Computed values

crystal & system & theory & remark & isotropic on-site force constant of I [eV/Å²] \\
\hline
β-CSi & iodine dopant on a carbon site, q = +1 & HSE & from a small supercell, whose images affect the defect strongly & 19.1 \\